Computed values

## SnGeSe$_{4}$ [I$\bar{4}$, tetragonal], neutral Ge vacancy, +0.8% biaxial (001) strain, 30-atom supercell, elemental reference states
r2SCAN+rVV10 results
remark: doubtful: it includes the strain energy of another functional's geometry
E$_{f}$: 2.40 eV

## MoWNb [P3m1, trigonal], neutral antisite W on the Nb sublattice, 27-atom supercell, referenced to the pure elements
MACE-MPA-0 (machine-learned potential) results
E$_{f}$: 0.04 eV

## YSc2N3 [P-3m1], neutral Y vacancy, 36-atom cell, from the pure elements
PBEsol results
E$_{f}$: 8.66 eV

## Cd$_{6}$TeS$_{3}$Se$_{2}$ [Cm, monoclinic], neutral Se vacancy (site 2 of 2), 36-atom supercell, referenced to the pure elements
PBE results
E$_{f}$: 2.77 eV